Calculated properties

* PrOBr (P4/nmm): HSE06 (remark: 4f levels left out) calculated energy band gap 5.70 eV
* tetragonal Fr2CuCl5 (No. 107): HSE06 calculated energy band gap 1.07 eV
* hexagonal Na3Sr3Sb2As (No. 189): HSE06 calculated energy band gap 1.67 eV
* trigonal CaCu2F9 (No. 150): HSE06 calculated energy band gap 0.82 eV
* monoclinic Cs3UF6 (No. 12): HSE06 calculated energy band gap 1.28 eV
* Ra4AmO5 (I4): HSE06 calculated energy band gap 0.62 eV
* monoclinic Na2Sc2UTe6 (No. 12): HSE06 calculated energy band gap 1.65 eV
* GaAl2SnSe6 (C2/c): HSE06 calculated energy band gap 0.46 eV
* rhombohedral Ba2PbB6O12 (No. 148): HSE06 calculated energy band gap 5.36 eV
* hexagonal LaRh3Sn2 (No. 183): r²SCAN calculated energy band gap 0.00 eV
* orthorhombic Sr4SbBr5 (No. 71): HSE06 calculated energy band gap 2.07 eV
* triclinic RbPuGe2Br8 (No. 2): HSE06 calculated energy band gap 2.92 eV
* corundum-type Mg4Ta2O9: GW (G0W0@r²SCAN) calculated energy band gap 6.94 eV
* monoclinic Rb2ThCl8 (No. 12): r²SCAN+rVV10 calculated energy band gap 3.20 eV
* monoclinic InCr5S8 (No. 12): HSE06 calculated energy band gap 1.77 eV
* rhombohedral KGaAl2Br8 (No. 148): HSE06 calculated energy band gap 4.62 eV